{"formula": "rhombohedral CuFeSb", "sg": "No. 166", "case": "molybdenum-on-iron substitution (MoFe), 1 in every 8 substituted", "xc": "r2SCAN", "density of states within about 0.4 eV of the Fermi level [states/eV per atom]": 0.562, "spin polarisation near the Fermi level [%]": -34.00, "net spin moment of the cell [μB]": 16.59, "largest spin moment on one atom [μB]": 2.520}
{"formula": "tetragonal Ta3Nb4N7", "sg": "No. 139", "case": "boron-on-nitrogen substitution (BN) (site 4 of 4), 14.3% B-doped", "xc": "r²SCAN+SOC", "density of states within about 0.4 eV of the Fermi level [states/eV per atom]": 0.379}
{"formula": "Mo3VS6Se2", "sg": "Cm", "case": "neutral S vacancy (site 6 of 6), 24-atom cell", "xc": "rVV10", "density of states within about 0.4 eV of the Fermi level [states/eV per atom]": 0.337, "spin polarisation near the Fermi level [%]": 0.73, "net spin moment of the cell [μB]": 0.572, "largest spin moment on one atom [μB]": 0.295}
{"formula": "hexagonal TiPtAl", "sg": "No. 194", "case": "neutral titanium-site vacancy (VTi), periodic cell with 36 atoms", "xc": "HSE06", "density of states within about 0.4 eV of the Fermi level [states/eV per atom]": 0.505}
{"formula": "trigonal Hf3Rh2NiGa3", "sg": "No. 157", "case": "neutral antisite gallium on the hafnium sublattice (GaHf), periodic cell with 27 atoms", "xc": "optB86b-vdW", "density of states within about 0.4 eV of the Fermi level [states/eV per atom]": 0.505}
{"formula": "Y5Ir2Pb", "sg": "Fmmm", "case": "Ti substituting for Y (3-fold site), 1 in 20", "xc": "HSE06", "density of states within about 0.4 eV of the Fermi level [states/eV per atom]": 0.761}
{"formula": "rhombohedral Ti3TaWC5", "sg": "No. 160", "xc": "r²SCAN+rVV10+SOC", "density of states within about 0.4 eV of the Fermi level [states/eV per atom]": 0.284}
{"formula": "monoclinic Ni2CuAl4", "sg": "No. 12", "case": "palladium-on-nickel substitution (PdNi) (site 2 of 2), 12.5% Pd-doped", "xc": "optPBE-vdW", "remark": "doubtful", "density of states within about 0.4 eV of the Fermi level [states/eV per atom]": 0.307}
{"formula": "orthorhombic ScZr2PdCu2Al3", "sg": "No. 38", "xc": "HSE06", "density of states within about 0.4 eV of the Fermi level [states/eV per atom]": 0.495}
{"formula": "Sr2Ga3Al", "sg": "P-6m2", "case": "neutral Al interstitial, 24-atom cell", "xc": "HSE06", "density of states within about 0.4 eV of the Fermi level [states/eV per atom]": 0.350}
{"formula": "Ta2CS2", "case": "niobium-on-tantalum substitution (NbTa) in a sheet, 1 in every 14 substituted", "xc": "N12", "density of states within about 0.4 eV of the Fermi level [states/eV per atom]": 0.275}
{"formula": "BaCuSi", "sg": "P213", "case": "Sr substituting for Ba, 1 in 8", "xc": "HSE06", "density of states within about 0.4 eV of the Fermi level [states/eV per atom]": 0.453}
{"formula": "tetragonal Pd2AgSn", "sg": "No. 123", "case": "neutral silver-site vacancy (VAg), periodic cell with 32 atoms", "xc": "r2SCAN", "remark": "doubtful: it relaxed to a cell whose proportions differ from the given one's by over 8%", "density of states within about 0.4 eV of the Fermi level [states/eV per atom]": 0.420}
{"formula": "triclinic FeCo7Ni2", "sg": "No. 2", "case": "gold-on-cobalt substitution (AuCo) (next to 9 Co, 1 Fe and 2 Ni), 1 in every 21 substituted", "xc": "r2SCAN", "density of states within about 0.4 eV of the Fermi level [states/eV per atom]": 0.848, "spin polarisation near the Fermi level [%]": -69.57, "net spin moment of the cell [μB]": 49.23, "largest spin moment on one atom [μB]": 3.010}
{"formula": "cubic Ti4P3", "sg": "No. 220", "case": "arsenic-on-phosphorus substitution (AsP), 1 in every 12 substituted", "xc": "HSE06", "density of states within about 0.4 eV of the Fermi level [states/eV per atom]": 0.510}
{"formula": "trigonal Mo3ReS4Se4", "sg": "No. 156", "case": "tellurium-on-selenium substitution (TeSe) (site 3 of 4), 1 in every 12 substituted", "xc": "rVV10", "density of states within about 0.4 eV of the Fermi level [states/eV per atom]": 0.393}